Computed values

* pristine GaN(10-10), surface Ga atom (bonded to 3 N, and to C of the adsorbate; 0.1 Å above the adsorbate-free surface's top heavy atom; one of 2 alike) beside reacted GaMe3 (split into CH3Ga (on Ga and N) and 2 × CH3 (on Ga)), adsorbed at an areal density of 1.01/nm²: PBEsol ΔSCF on r2SCAN+rVV10 geometries (remark: its lab check passed, but had no case like this; its calibration, in a metal, may not carry over; other products may be lower) Ga 2p3/2 BE (vs. E<sub>vac</sub> of the adsorbate-free surface, one-point calibration to experiment) 1121.46 eV